{"compound": "monoclinic LuScH₂O₂Se₂", "space_group": "Pm", "method": "r²SCAN", "enthalpy of mixing ΔH_mix from the P21/m end members LuHOSe and ScHOSe [meV per atom]": 6.108}